Simulation summary

[r2SCAN+rVV10] Ir(111) (clean surface), Zn atom (in C2H5Zn; bonded to C, and to 3 Ir of the surface) of reacted ZnEt2 (split into C2H5Zn (on Ir) and C2H5 (on Ir)), surface coverage 0.98 nm⁻² (remark: other products may be lower): zinc–carbon bond length = 1.95 Å, closest Zn–Ir contact distance to the surface = 2.58 Å, distance from Zn to the farthest surface Ir atom bonded to it = 2.64 Å, height above the topmost non-hydrogen atom of the adsorbate-free surface = 2.1 Å
[r2SCAN+rVV10] bare (010) surface of NiSi (space group Pnma, b < a and b < c), Zn atom (in C2H5Zn; bonded to C, and to 2 Si and 2 Ni of the surface) of reacted ZnEt2 (split into C2H5Zn (on Ni and Si) and C2H5 (on Si)), surface coverage 0.44 nm⁻² (remark: the thin slab distorts; the surface is metastable, as it has a lower form; other products may be lower): zinc–carbon bond length = 2.06 Å, closest Zn–Si contact distance to the surface = 2.37 Å, distance from Zn to the farthest surface Si atom bonded to it = 2.60 Å, closest Zn–Ni contact distance to the surface = 2.46 Å, distance from Zn to the farthest surface Ni atom bonded to it = 2.81 Å, height above the topmost non-hydrogen atom of the adsorbate-free surface = 1.1 Å
[r2SCAN+rVV10] half-monolayer (2×1) phase of O in triply coordinated sites on Mo(110), Zn atom (in C2H5Zn; bonded to C, and to 3 Mo of the surface) of reacted ZnEt2 (split into C2H5Zn (on Mo) and C2H5 (on Mo)), surface coverage 0.89 nm⁻² (remark: other products may be lower): zinc–carbon bond length = 1.95 Å, closest Zn–Mo contact distance to the surface = 2.74 Å, distance from Zn to the farthest surface Mo atom bonded to it = 2.86 Å, height above the topmost non-hydrogen atom of the adsorbate-free surface = 1.1 Å